DFT results

Crystal, Symmetry, System, Theory, Mean atomic volume [Å3/atom]
BaSrHfZrO₆, P2/m, external pressure of 4 GPa, r2SCAN, 14